SrAgP (P-6m2) | DFT-PBEsol | product of resistivity and electron mean free path, averaged over directions 64.89 10⁻¹⁶ Ω m² | product of resistivity and electron mean free path in the ab plane 61.99 10⁻¹⁶ Ω m² | c-axis resistivity–mean free path product 71.58 10⁻¹⁶ Ω m² | Poisson's ratio (Voigt–Reuss–Hill average) 0.265 | polycrystalline longitudinal elastic wave velocity vl 4.503 km/s | polycrystalline transverse sound velocity 2.546 km/s
RbKCaSnO4 (P2/m), +1.5% biaxial strain in the (001) plane | PBEsol+D3 | cell volume per atom 15.3 Å³/atom